DFT results

Task: estimate the r2SCAN+rVV10 result for the cobalt nickel arsenide CoNiAs (#62).
Answer: E_form -0.2 eV/atom

Task: estimate the PBEsol result for ZrSSe (#62).
Answer: E_form -1.5 eV/atom